First-principles data

[optPBE-vdW] CaCo2SiP [I4mm], Fe_{Co} defect, site fraction 1/10: D(E) averaged from about 0.4 eV below to about 0.4 eV above EF = 0.596 states/eV per atom
[DFT-HSE06] β-cristobalite SiO2 [I-42d], Bi substituting for Si, 25% Bi: calculated maximum gap around the Fermi energy = 3.974 eV, calculated occupied-unoccupied gap = 1.843 eV, net spin magnetic moment per cell = 1 μ_B, maximum site-projected spin moment = 0.305 μ_B [experimental value: undoped SiO2 (phase not stated): band gap = 9.0 eV (indirect)]
[BEEF-vdW] Y8Zn2In [C2/m], (110) surface, 14.4 Å film: WF = 3.0 eV
[DFT-HSE06] RbKPtTe2 [Imm2], (100) surface, 8.0 Å film: WF = 3.5 eV
[AM05] TaCu [P4/nmm], (100) surface, 11.1 Å film: WF = 3.8 eV
[DFT-HSE06] CdC2O4 [P21/c], Si substituting for C, 8.33% Si: lattice parameter a = 6.090 Å, b = 5.332 Å, c lattice constant = 6.549 Å, ⟨dNN⟩ (dopant site, 2-fold coordination) = 1.577 Å, per-atom volume change ΔV/V0 = 1.444 %
[DFT-r2SCAN] PdO2F2 [P-1], neutral V_{F} defect (site 2 of 2), supercell of 30 atoms: net spin magnetic moment per cell = 1 μ_B, maximum site-projected spin moment = 0.164 μ_B
[HSE12] (10-10) Nb5Mo4 surface [P-3m1], film thickness 7.8 Å (remark: doubtful: it includes the strain energy of another functional's geometry): surface formation energy = 3.1 J/m²